Computed values

tetragonal TaW$_{4}$ [I4/m]
functional: OFR2
V/N: 16 Å³ per atom

triclinic ordered Sb$_{2}$Se$_{2.625}$S$_{0.375}$(001) slab [P$\bar{1}$]
functional: the study of adsorption in HSE06+D4 (starting from r2SCAN+rVV10's structures)
remark: on one of two sides that nearly tie; at this coverage
adsorption energy ΔE_H calculated with HSE06+D4: 0.90 eV

orthorhombic Li$_{2}$SrSiO$_{4}$ [Ama2]
functional: an estimate of Ce³⁺'s light (r2SCAN+U ΔSCF and a learned potential's force constants, scaled to measurement)
est. Ce(III) 5d-to-4f transition energy in emission: 3.23 eV

rhombohedral NaTl$_{4}$In$_{5}$Se$_{10}$ [R$\bar{3}$m]
functional: r2SCAN+rVV10
crystallographic density D$_{x}$: 7.01 g/cm3
E$_{hull}$ (compound itself excluded from the hull): 13 meV atom⁻¹
energy of cohesion: 3.25 eV per atom

monoclinic Tl$_{7}$RuP$_{8}$O$_{16}$F$_{16}$ [C2/m]
functional: r2SCAN+rVV10
V/N: 16 Å³ per atom

orthorhombic BiHf$_{23}$O$_{48}$ [F222]
functional: r2SCAN
crystallographic density D$_{x}$: 10.46 g/cm3
E$_{hull}$ (compound itself excluded from the hull): 57 meV atom⁻¹
energy of cohesion: 7.59 eV per atom

SrCa2Br2F4 [I4/mmm]
functional: r2SCAN
formation energy: -3.6 eV per atom

cubic Co$_{4}$ZnAl$_{3}$ [Im$\bar{3}$m]
functional: r2SCAN
total magnetic moment per atom: 0.0 Bohr magnetons per atom

Sr3GaO [Imma], (011) surface
functional: r2SCAN
surface energy per unit area: 0.7 J/m^2

Mo3Co3N [Fd-3m]
functional: r2SCAN
total magnetic moment per atom: 0.9 Bohr magnetons per atom

Sm2Mg2NiCuBi4 [R3m], (01-18) surface
functional: r2SCAN
remark: on the second side of (01−18), next to Ni and Sm
r2SCAN dissociative adsorption energy of H$_{2}$ (adjacent fragments): -0.64 eV

NiSnF8 [P-1]
functional: r2SCAN+rVV10
formation energy: -2.1 eV per atom